DFT results

PuB12 [Fm-3m] by r2SCAN (remark: doubtful: it includes the strain energy of another functional's geometry) => heat of formation -0.3 eV/atom
Sc<sub>4</sub>GeN<sub>3</sub> [No. 194] by r2SCAN => heat of formation -1.8 eV/atom
Sc<sub>5</sub>FeZn<sub>4</sub> [No. 123] by SevenNet-l3i5 (machine-learned potential) => heat of formation -0.3 eV/atom
MgHfPtPd [F-43m] by r2SCAN => heat of formation -0.9 eV/atom